Re diffusing along the Σ11 (113)[1-10] STGB of fcc Ir
functional: GGA-PBEsol
remark: the same calculation in r2SCAN missed its lab check
Em of the substitutional Re–Ir vacancy pair along [1-10]: 1.63 eV
Em of the substitutional Re–Ir vacancy pair along [33-2]: 3.22 eV